Within r²SCAN, the cesium beryllium titanium oxide Cs2BeTiO4 (Pnma) is found to have a volume of 18 A^3/atom. Within r²SCAN, bismuth magnesium titanate (P21/c) is found to have a volume of 12 A^3/atom. BaMgSn3 (Pnma) was studied in r²SCAN, where its volume equals 31 A^3/atom. Within HSE06, Mg4P2Te (R-3m) is found to have a volume of 26 A^3/atom. Within r²SCAN, LaPdSiH (P4/nmm) is found to have a volume of 17 A^3/atom. ordered CuTe0.25S0.75 (P-3m1) was studied in r2SCAN+rVV10, where its volume equals 18 A^3/atom. the niobium gallium boride Nb3GaB4 (R-3m) was studied in r²SCAN, where its volume equals 11 A^3/atom. Within PBEsol, YSeS (P4/nmm) is found to have a volume of 21 A^3/atom.